DFT results

We ran HSE06 on Y2CuFeO5 [Pmn21] and found that its largest atom-resolved magnetic moment is 3.90 μ_B, its saturation magnetization is 0.00 T and its energy gain of the FM state over the most stable alternative spin configuration is -127 meV per magnetic atom.

When Fe2O(AsO4) [C2/c] is calculated with HSE06, the largest atom-resolved magnetic moment is 3.99 μ_B and the saturation magnetization is 0.00 T.